Calculated properties

Crystal & Space group & System & expt. & Functional & Remark & Result \\
\hline
GaIn$_3$As$_4$ & P-43m & In$_{\mathrm{As}}^{0}$ defect, 32-atom cell, from the pure elements & - & DFT-PBEsol & doubtful: it includes the strain energy of another functional's geometry & formation enthalpy 1.9 eV \\
RuHfSr$_2$O$_6$(100) surface & I4/m & 11.4 Å film & - & DFT-PBE & - & mean nearest-neighbour distance 2.087 Å; film thickness (nucleus to nucleus) 10.69 Å; shortest nearest-neighbor distance 1.826 Å \\
Cu$_2$Pd$_5$ & C2/m & - & - & MEAM (force field) & without LO-TO splitting & highest phonon wavenumber at q = 0 (without LO–TO splitting) 210 1/cm \\
PbLi$_2$GeS$_4$ & I-42m & Sb$_{\mathrm{Ge}}$ defect, 1 in 4 & - & WC & doubtful & net spin magnetization integrated over the cell 0.001 μ_B; maximum spin magnetic moment on a single atom 0.000 μ_B \\
AlGa$_3$As$_4$ & P3m1 & Hg$_{\mathrm{Al}}$ defect, 1 in 4 & - & DFT-PBE & - & ΔE$_{sub}$ 1.8 eV \\
AlGa$_7$P$_8$ & P3m1 & Al$_{\mathrm{Ga}}^{0}$ defect (site 6 of 7), 48-atom cell, from the pure elements & - & MACE-MPA-0 (machine-learned potential) & - & formation enthalpy -0.4 eV \\
Cd$_2$TeSe & P-4m2 & - & - & DFT (LDA) & - & mass per unit volume 5.942 g/cm³; mean nearest-neighbour distance 2.665 Å; average bond length from Te to its 4 closest atoms 2.759 Å; average bond length from Se to its 4 closest atoms 2.634 Å \\
Zr$_3$GeO$_8$ & I-42m & - & - & DFT-PBEsol & - & theoretical maximum gap around the Fermi energy 4.065 eV; theoretical energy gap between occupied and unoccupied states 4.065 eV \\
ScSbSeTe$_2$ & R3m & sheet, 2 layers & - & PBE+D3(BJ) & doubtful & VBM depth below vacuum 3.4 eV \\
Zn$_4$SeS$_3$ & P-43m & In$_{\mathrm{Zn}}$ defect, 1 in 16 & - & DFT-r2SCAN & - & theoretical maximum gap around the Fermi energy 1.551 eV; theoretical energy gap between occupied and unoccupied states 0.000 eV \\
TiSnSe4 & C2/m & sheet, 1 layer & - & DFT-PBEsol & - & theoretical band-gap energy 0.0 eV \\
Cu2Sb-type manganese aluminum germanide(100) surface & - & 3.8 Å film & - & DFT (LDA) & - & vacuum work function 4.4 eV \\
Nb2Si3C5 & Imm2 & B substituting for C (site 3 of 3), 20% B & - & DFT-r2SCAN & - & N(E) within ~0.4 eV of E$_F$ 0.346 states/eV per atom \\
titanium dioxide(001) surface & Pnma & 18.0 Å film & TiO2 (rutile, P42/mnm): electron affinity = 4 eV (single crystal, derived from Au barrier height, assuming effective mass 9 m0, Au Schottky barrier) & DFT-PBEsol & - & electron affinity χ 4.0 eV \\
Sr$_2$AsH & P4/mmm & - & - & DFT-PBEsol & - & unit-cell edge length a 5.026 Å; lattice parameter c 4.044 Å; mass per unit volume 4.082 g/cm³; mean nearest-neighbour distance 2.691 Å; average bond length from Sr to its 2 closest atoms 2.513 Å \\
InAlB$_{10}$As$_{12}$ & Cm & - & - & PET-OMat-S (machine-learned potential) & - & K$_0$ 105 GPa \\
face-centered cubic cobalt(110) surface & - & 6.2 Å film & Co (Fm-3m): mean surface energy = 1.95 J/m² (solid-vapour, near melting point) & DFT-PBEsol & doubtful: it includes the strain energy of another functional's geometry & γ$_{surf}$ 2.9 J m-2 \\
VSiC$_2$(11-20) surface & P3m1 & 4.7 Å film & - & DFT-PBE & - & mean nearest-neighbour distance 1.852 Å; film thickness (nucleus to nucleus) 3.324 Å; shortest nearest-neighbor distance 1.799 Å \\
cupric oxide(101) surface & P4$_2$/mmc & 5.0 Å film & - & DFT-PBEsol & - & γ$_{surf}$ 0.6 J m-2 \\
WMo6 & R-3 & - & - & EAM (force field) & - & lowest zone-center optical phonon frequency (negative if imaginary) 130.6 1/cm \\
In3Al2As5 & Imm2 & (100) surface, 4.2 Å film & - & DFT-PBEsol & - & VBM depth below vacuum 5.4 eV \\
Cu$_5$In$_3$O$_4$ & P2 & - & - & SevenNet-0 (machine-learned potential) & - & mean atomic volume 16 Å^3/atom \\
Ge$_3$STe$_2$ & Cm & H$_{\mathrm{i}}^{0}$ defect, 24-atom cell, from the pure elements & - & DFT-PBEsol & - & formation enthalpy 0.9 eV \\
SnFe$_3$(0001) surface & P6$_3$/mmc & 4.3 Å film & - & DFT-PBEsol & - & γ$_{surf}$ 1.6 J m-2 \\